Calculated properties

calcium molybdate in P2/c; r2SCAN+D3(BJ)-ATM; lowest optical phonon at the zone centre (negative if imaginary) 79.47 cm⁻¹; mean electronic relative permittivity 3.924; long-wavelength refractive index (mean over directions) 1.981; vs lab value: CaMoO4 (powellite, I41/a): refractive index 2